Calculated properties

## substitutional Y on the Hf site with a paired O vacancy at the 180° domain boundary on the (100) plane in polar Pca2₁ HfO2, no sign change of the tetragonal order parameter at the wall, polar sheets in register, charge +1 defect at (x, y, z) = (0.5, 0, 0.5) and (0.25, -0.25, 0.75) of the nonpolar parent cell, 3-fold O site, one such defect every 51 Å² of wall
r2SCAN+rVV10 results
remark: not checked against measurements; the wall slides freely from some places; the fixed cell favours places midway through a step; uncorrected for its images' field, which can attract the wall
defect–domain-wall binding energy (positive = attractive): 0.616 eV

## Al(CH3CH(CH2)CH3)_ads + H_ads → Al_ads + CH3CH(CH3)CH3_ads on a CoAl(110) slab with a mixed Al/Co top layer
rev-vdW-DF2 results
remark: this method puts whole depositions too far uphill
ΔrE for separately adsorbed species: 0.73 eV

## gaseous tris(trimethylsilyl)antimony (Sb(SiMe3)3), Si atom (bonded to 3 C and Sb; one of 3 alike), isolated molecule
RPBE ΔSCF on r2SCAN+rVV10 geometries results
remark: its lab check passed, but lacked some of these elements
Si 2p3/2 BE (vs. E_vac, one-point calibration to experiment): 105.26 eV
silicon 2p3/2 core-electron binding energy shift (ΔCEBE) from Si bonded to 4 H in gaseous SiH4: -1.84 eV

## bare Au(111) surface, ordered monolayer of the phosphonic acid C12H27O3P (R-PO(OH)2 → RPO3H* + ½ H2, R = dodecyl), 3.92 molecules/nm², 2 per cell
optB88-vdW on rev-vdW-DF2 geometries results
remark: this kind of calculation missed its lab check; such changes were mostly too negative; noisy by about 0.05 eV; without the herringbone reconstruction
WF shift vs. uncoated substrate: -1.07 eV